DFT results

Within r²SCAN+rVV10, Hf₀.₅Zr₀.₅O₂:Sr (Pca2₁, 3.12% cation-site substitution, 1.56% of O sites vacant for charge balance) (single-domain (001) epitaxial film at -2% in-plane biaxial strain, single Zr₁₆Hf₁₅SrO₆₃ SQS, 1 ∥ long axis, 3 ∥ polarization defined relative to the fluorite phase) (remark: not checked against measurements) is found to have a second-order elastic constant C44 of 93 GPa, a second-order elastic constant C55 of 96 GPa and a second-order elastic constant C66 of 136 GPa.
Within ωB97X-D3(BJ), the gas-phase reaction MoOF4 + Si(OH)(NH2)3 → MoO(OSi(NH2)3)F3 + HF (second reactant: a molecular model of a silanol on nitride; surface modeled: silicon nitride) is found to have an activation entropy at 298 K and 1 bar relative to the separated reactants on the singlet surface of -182.1 J/(mol K) and a ΔZPE‡ (singlet, relative to separated reactants) of -4.4 kJ mol⁻¹.
the gas-phase reaction Si3H8 → Si(SiH3)2 + H2 was studied in r²SCAN-D4//PBE0-D3(BJ) (remark: the same calculation in ωB97M-V missed its lab check; the saddle lies below the separated products), where its enthalpy of activation at 298 K (one step) equals 188.6 kJ mol⁻¹.
Within r²SCAN with semicore states, an In atom (bonded to 6 O at 2.08 to 2.43 Å) in amorphous indium gallium zinc oxide with an atomic ratio of In:Ga:Zn = 3:1:2 (defect-free, melt-quenched sample 7) (remark: such values missed their lab check, which had only other elements; a learned potential made the glass) is found to have a ¹¹⁵In NMR quadrupolar coupling parameter C_Q of 278 MHz.
Within PBEsol, a single Mo adatom at a triangular-microfacet step edge (B step) on the (111) face of Pt (remark: the same calculation in r2SCAN+rVV10 missed its lab check on metal adatoms; one such structure, met by chance) is found to have an adsorption energy from the isolated gas-phase atom, surface-incorporated or rearranged configuration of -7.221 eV.
Within DD-r²SCAN, a vacancy of In in bixbyite In2O3 (space group Ia-3) (on the In site with 6 O neighbours at a mean 2.19 Å, net spin 2 μB at charge +1 and 1 μB at charge 0) (remark: the same atoms are lower as another defect; the host also self-traps holes; from an extrapolated curve; such barriers missed their lab check, and real ones can be far lower) is found to have a classical barrier for hole capture at charge state 0 (configuration-coordinate diagram) of 0.05 eV.
Within PBEsol, a TiO₂/SnO₂ superlattice (rutile phase, (110) stacking) (alternating blocks of 3 and 1 cation layers, unstressed cell, SG P1) (remark: not checked against measurements; the rutile cell can't hold a distortion that may lower it) is found to have a lowest optical phonon frequency ω(Γ) for the 48-atom cell with no LO-TO correction of 49 cm-1 and a highest long-wavelength optical phonon frequency (48-atom cell, no longitudinal-transverse splitting) of 818 cm-1.
Within RPBE on r²SCAN geometries, nickel diffusion by exchange with a vacancy in tetragonal TiTaN₂ (space group I4₁/amd) (ordered compound, not a random alloy, X_N–V_N pair (X = migrating atom)) (remark: the same calculation in r2SCAN missed its lab check; diffusion in real samples may be far faster) is found to have an activation energy of diffusion with equilibrium vacancies, referenced to N₂ of 3.64 eV.
the reaction in which Br₂ in water oxidizes the gallium–phosphorus bond of the GaP model cluster GaCl₂(H₂O)-PH₂ (reactants plus 3 explicit H2O, etchant conc. 1 M, multistep oxidative route) was studied in PBE0-D3(BJ)/SMD//B3LYP-D4 (remark: this method missed its lab check; includes the metal's uptake of water; the metal may hold too few waters), where its Gibbs free energy of association of the separated reactants into the reactant complex at 25 °C equals -9.8 kJ mol⁻¹, its Gibbs energy of the first transition state relative to the separated reactants (P-Br forms and Br-Br breaks, 25 °C) equals 11.9 kJ/mol, its Gibbs energy of the intermediate relative to the separated reactants (with the bond whole and no new group other than water on the metal after the oxidant has split, 25 °C) equals -148.3 kJ/mol and its relative Gibbs energy of the post-reaction complex (25 °C, separated reactants as zero) equals -239.7 kJ mol⁻¹.
Within r²SCAN+rVV10//rev-vdW-DF2, RhO(EtCp) adsorbed on Rh(211) (remark: the same calculation in rev-vdW-DF2 missed its lab check; a bond is so stretched that an adsorbate may be little more than its pieces; the slab's lower magnetic state isn't used) is found to have a formation energy (reference phases: Rh(s), CH₄(g), H₂O(g), H₂(g)) of 5.30 eV.
An Al atom (in AlCl2; bonded to 2 Cl, and to 2 N and Al of the surface) of reacted AlCl3 (split into AlCl2 (on Al and N) and Cl (on Al)) on bare AlN(10-10) (coverage 1.08 per nm²) was studied in PBEsol ΔSCF on r²SCAN+rVV10 geometries (remark: not checked against measurements; other products may be lower), where its aluminum 2p3/2 core-electron binding energy shift (ΔCEBE) from Al bonded to 3 Cl in gaseous AlCl₃ equals -2.73 eV.
the fragmentation of gaseous CHF₂OCH₃ into CHF₂ and OCH₃⁻ upon electron capture (parent molecule: difluoromethyl methyl ether) was studied in PBE0-D3(BJ)//ωB97X-D3(BJ) (remark: not checked against measurements), where its thermochemical threshold at 0 K equals 2.69 eV.
Within scalar-relativistic LDA, a single gas-phase pair of neutral Sn and I atoms (lowest-energy electronic solution found, vs. two non-interacting atoms) (remark: not checked against measurements) is found to have an energy relative to the separated atoms at R = 2.4 Å of -3.240 eV.
Within HSE06 on r²SCAN geometries, an O atom (bonded to 4 In; 2.99 Å from the defect) at an O vacancy holding two H (charge 0; as two H on metals; the missing O was bonded to 2 In and 2 Zn; nearest metals In at 2.1 Å, Zn at 2.2 Å, Zn at 2.3 Å, In at 2.3 Å and Zn at 3.3 Å) in amorphous InZnO_x (In/Zn = 2/1) (remark: such values missed their lab check; a learned potential made the glass) is found to have an oxygen-17 quadrupolar coupling C_Q of 2.51 MHz.
Within transition-state theory on HSE06-D3(BJ)//r²SCAN+rVV10, the reaction [C4H11O3P]* + Ru(tmm)(CO)3 → [C4H11O3P]Ru(tmm)(CO)2* + CO (Ru(tmm)(CO)3 = tricarbonyl(trimethylenemethane)ruthenium) at a full inhibitor layer of butylphosphonic acid (bound by BuPO3H2 + OH* → PC4H10O3* + H2O; 3.3 per nm²) on a-HfO₂ (6.7 OH/nm²) (cell footprint 1.19 nm², gas pressure set to 10 Pa) (remark: not checked against measurements; one patch of a glass that a learned potential made; with estimated vibrations) is found to have a log10 of the site-normalized net reaction rate in s⁻¹ at 150 °C, with competing channels neglected of -22.1, a log10 of the site-normalized net reaction rate in s⁻¹ at 250 °C, with competing channels neglected of -17.9 and a log10 of the site-normalized net reaction rate in s⁻¹ at 350 °C, with competing channels neglected of -15.1.
The etch step (*Si)CF3 → *SiF + CF2(g) (CF2 leaving; once the site has reacted with 2 F2; C in place of the reacting Si atom) on Si(100)-(2×1), with one F on each dimer atom (1.18 nm² cell) was studied in rev-vdW-DF2//r²SCAN+rVV10 (remark: r2SCAN+rVV10 missed its lab check on barriers; a lower path may exist; may include the relief of strain in an etched pit; other bonds change too; the saddle covers only part of the step), where its ΔE‡_rev (from an intermediate) equals 1.26 eV.
monoclinic (P21/c) Hf0.5Zr0.5O2 with In on 18.8% of the cation sites and compensating vacancies on 4.69% of the O sites (stress-free, one quasi-random Hf13Zr13In6O61 cell) was studied in r²SCAN (remark: not checked against measurements), where its average high-frequency dielectric constant ε∞ equals 4.54.
Ge on Si's site in WSi2 (space group I4/mmm) was studied in LAK + defect scattering theory (remark: not checked against measurements; only the initial slope, as a whole at.% may add far less; may not be converged with the cell's size), where its direction-averaged residual resistivity per atomic percent in the dilute limit equals 0.138 μΩ cm per at.%.
Hf₀.₅Zr₀.₅O₂ with the monoclinic P21/c structure, Y acceptors on 12.5% of the cation sublattice, O-site vacancies (3.12%) providing charge compensation (relaxed lattice parameters and positions (zero stress), one Hf₁₄Zr₁₄Y₄O₆₂ SQS, no configurational averaging) was studied in LDA (remark: not checked against measurements), where its shortest axis of the pseudocubic unit cell equals 5.117 Å, its intermediate pseudocubic lattice parameter equals 5.170 Å and its longest pseudocubic lattice parameter equals 5.262 Å.
the gas-phase reaction Pt(CH3)3Cp → Pt(CH3)3 + Cp was studied in ωB97M-V//PBE0-D3(BJ) (remark: not checked against measurements), where its heat of reaction, ΔH, at 298 K equals 308.2 kJ mol⁻¹.
the reaction 5 Nb(CH3)3Cl2(g) + 3 SiCl4(g) + 37/2 H2(g) → Nb5Si3(s) + 15 CH4(g) + 22 HCl(g) was studied in r²SCAN+rVV10//rev-vdW-DF2 (remark: this method missed its lab check, putting depositions too far uphill), where its ZPE-uncorrected reaction energy (electronic energies only) equals -2.27 eV, its free energy change of the reaction at 200 °C, 1 bar of each gas equals -7.07 eV, its free energy change of the reaction at 300 °C, 1 bar of each gas equals -8.33 eV and its free energy change of the reaction at 400 °C, 1 bar of each gas equals -9.51 eV.
Within PBEsol on r²SCAN+rVV10 geometries, ferroelectric orthorhombic (Pca2_1) Hf₀.₅Zr₀.₅O₂(111) sandwiched between short-circuited Ni(111) electrodes (ferroelectric: ordered alloy, 6 cation layers, single domain, electrodes: FCC Ni strained to the ferroelectric, interfaces: abrupt, polarization reference: cubic fluorite) (remark: the same calculation in HSE06 missed its lab check) is found to have an electron barrier Φe at the interface with negative bound polarization charge of 1.46 eV, an EC − EF at the interface that the polarisation points towards of 1.50 eV, a hole SBH at the interface on the tail side of the polarization vector of 2.56 eV and a φBp at the interface where P points from the film into the electrode of 2.52 eV.
a parallel bilayer of MoSe2 sliding from AbA BcB to AbA CaC stacking (at -2% biaxial strain, sites lettered from the bottom, anions in capitals) was studied in LDA (remark: not checked against measurements), where its strained lattice constant a (fixed at the isolated layer's value at this strain) equals 3.179 Å, its change in electrostatic potential difference across the slab (vacuum above minus vacuum below) equals 117.9 mV, its switchable 2D polarisation (half the magnitude of the change in vertical dipole per unit area) equals 0.522 pC/m, its energy barrier to lateral sliding of the layers equals 18.10 meV per unit cell, its sliding barrier per area ΔE/A equals 2.067 meV/Å^2 and its ideal interlayer shear strength equals 576 MPa.
Within HSE06, O_i in amorphous InGaZnO₄ (at a site where it rests at charge 0 as a peroxide ion, with O bonded to Ga at 1.85 Å, In at 2.28 Å, In at 2.29 Å, and O bonded to Zn at 1.96 Å, In at 2.22 Å) (remark: a learned potential made the glass; not checked against measurements, and a related check on crystals missed; the RPA puts such levels lower in energy; one site in one model) is found to have a transition level (0/-2) below Ec of 1.01 eV.
Within transition-state theory on rev-vdW-DF2//r²SCAN+rVV10, the reaction ZrCl4 → ZrCl3* + Cl* on pristine W(110) (cell footprint 1.13 nm², gas pressure set to 10 Pa) (remark: this method missed its lab check on sticking probabilities; no saddle was found; the adsorbed molecule has a nearly broken bond) is found to have a log10(r_fwd / s⁻¹) per site at 250 °C, reverse reaction neglected of 4.2.
Within r²SCAN+rVV10, a freestanding (1̄11)-oriented monoclinic ZrO₂ (P21/c) thin film with a thickness of 5 cation layers (zero adsorbate coverage) (remark: not checked against measurements) is found to have a mean nearest-neighbor cation–anion distance in cation layer 1 from the surface (two-face average) of 2.122 Å, a mean nearest-neighbor cation–anion distance in cation layer 2 from the surface (two-face average) of 2.143 Å and a mean nearest-neighbor cation–anion distance in cation layer 3 from the surface (two-face average) of 2.142 Å.
gaseous IrCp(CO)(py)⁻ (doublet, anion of: carbonyl(cyclopentadienyl)(pyridine)iridium) was studied in ωB97X-D3(BJ), where its Hirshfeld charge on Ir equals 0.08 e, its Hirshfeld partial charge on the cyclopentadienyl (Cp) ligand equals -0.30 e, its total Hirshfeld charge of the carbon monoxide ligand equals -0.24 e, its Hirshfeld charge on the pyridine ligand equals -0.54 e, its net Hirshfeld spin population at the Ir site equals 0.01 and its cyclopentadienyl ligand spin population from Hirshfeld analysis equals 0.01.
Within r²SCAN, ZrO₂:Ni (Pca2₁, 3.12% cation-site substitution, 1.56% of O sites vacant for charge balance) (relaxed lattice parameters and positions (zero stress), one Zr₃₁NiO₆₃ SQS, no configurational averaging) is found to have a one third of the trace of the static dielectric tensor at fixed strain of 25.3, an ε11^S (static, a = long axis) of 21.4, an ε22^S (static) of 27.1 and a static k value along the polar c axis at fixed strain of 27.5.
wz-GaN:Ca,Si with 16.7% Ca and 16.7% Si as percentages of all cation sites (no applied stress, one quasirandom Ga₃₂Ca₈Si₈N₄₈ supercell, single-domain homogeneous reversal by way of the h-BN-type structure) was studied in PBEsol (remark: the same calculation in r2SCAN+rVV10 missed its lab check; real films switch at far lower fields), where its forward intrinsic coercive field (maximum-slope estimate from the switching path) equals 41.8 MV/cm and its backward intrinsic coercive field (maximum-slope estimate from the switching path) equals 44.2 MV/cm.
an isolated pair of neutral Cl and Ba atoms (lowest electronic state found, head-on collision, by centre-of-mass energy) was studied in scalar-relativistic LDA (remark: not checked against measurements), where its r_min(E = 1000 eV) equals 0.590 Å and its r_min(E = 3000 eV) equals 0.4007 Å.
Within LAK, an O vacancy in a stack of amorphous ZrO₂ sandwiched between TiN(001) electrodes (site coordinated to 1 Ti and 3 Zr, 2.3 Å from the electrode's surface plane at interface 2, 8.6×10¹³ cm⁻²) (remark: one site in one model; the defect moves or rebonds away from this site; another form of the defect shifts it differently; includes a wider rearrangement of the stack; the oxide holds a little charge at the Fermi level; only its sign was checked against measurements) is found to have a ΔΦe, positive for increasing effective work function of -0.28 eV.
layered hexagonal (held flat) AlN with Mg on 25% of the cation sites and Ta on 12.5% of the cation sites (stress-free, one quasi-random Al30Mg12Ta6N48 cell) was studied in PBEsol (remark: not checked against measurements), where its ΔE vs. wurtzite (B4) equals 26.4 meV per formula unit.